| formula | space group | case | theory | remark | result |
|---|---|---|---|---|---|
| Mg₂ZnTe₃ | Cc | substitutional Li on the Mg site, 4a (0, 0.08, 0) | r2SCAN+rVV10 with HSE06 band edges | further charges may be stable | (0/-) thermodynamic transition level above the valence band edge 0.52 eV; (0/-) thermodynamic transition level below the conduction band edge 2.40 eV |
| chalcopyrite AgGaSe₂ | - | substitutional Si on the Ga site | r2SCAN+rVV10 with HSE06 band edges | - | (+/0) thermodynamic transition level above the valence band edge 1.42 eV; (+/0) thermodynamic transition level below the conduction band edge 0.01 eV |